First-principles data

crystal & symmetry & case & functional & result \\
\hline
Ba2SnS3F2 & Pnma & (001) surface, ending in 2 S over half a plane of Ba and S & DFT (r2SCAN) & surface relaxation Δz of the outer S atoms (relative to the slab center, outward positive) 0.14 Å \\
barium boride (BaB6) & Pm-3m & (1 1 1) facet, outermost layer 3 B, subsurface Ba & DFT (r2SCAN) & surface relaxation Δz of the outer B atoms (relative to the slab center, outward positive) -0.26 Å \\
Gd2 In1 Ni2 & Cmmm & (1 1 0) facet, outermost layer Gd, subsurface Ni & DFT (r2SCAN) & surface relaxation Δz of the outer Gd atoms (relative to the slab center, outward positive) -0.13 Å \\
Ba2 Mn1 O6 Te1 & Fm-3m & (1 1 0) facet, outermost layer 2 O, subsurface Ba2MnTeO2 & r2SCAN+U & surface relaxation Δz of the outer O atoms (relative to the slab center, outward positive) -0.16 Å \\
GeF2 & P212121 & (101) surface, ending in Ge over F & r2SCAN+rVV10 & surface relaxation Δz of the outer Ge atoms (relative to the slab center, outward positive) -0.05 Å \\
H13 Li1 Mg4 Os2 & P63/mmc & (10-10) facet, outermost layer half a layer of Mg4H6, subsurface 4 H & DFT (r2SCAN) & surface relaxation Δz of the outer Mg atoms (relative to the slab center, outward positive) -0.32 Å \\
In1 La3 O3 & C2/m & (1 0 0) facet, outermost layer O, subsurface In & DFT (r2SCAN) & surface relaxation Δz of the outer O atoms (relative to the slab center, outward positive) -0.25 Å \\
CoPd5 & Cmmm & (010) surface, ending in 2 Pd over CoPd & DFT (r2SCAN) & surface relaxation Δz of the outer Pd atoms (relative to the slab center, outward positive) -0.02 Å \\